First-principles data

Formula	Case	Functional	Remark	Result
α-cristobalite SiO2(101) with 4.9 single silanols per nm²	band of the skeletal bend at CH bonded to two C and Hf (mixed with the skeletal bend at C bonded to three C and Hf; Hf-C stretch of CH bonded to two C and Hf; the 3rd highest in wavenumber of 3 such; one mode per cell) at the reacting site after the step O-H* + Hf(MeCp)2Me(OMe) → O-Hf(MeCp)Me(OMe)* + MeCpH, 1.6 nm² cell	rev-vdW-DF2	such values missed their lab check in r2SCAN+rVV10; the product may have lower forms	harmonic wavenumber 343 cm-1
bare, unpassivated (-111) surface of the monoclinic polymorph of HfO$_{2}$	surface Hf atom (bonded to 6 O, and to O of the adsorbate; 1.1 Å below the adsorbate-free surface's top heavy atom) beside intact adsorbed SiMe3(OMe), coverage 0.76 × 10¹⁴ cm⁻²	HSE06 ΔSCF on r2SCAN+rVV10 geometries	its lab check passed, but had no case like this; less sure for a transition metal in a compound	core-level Hf 4f7/2 binding-energy shift (relative to the substrate's own line) 0.36 eV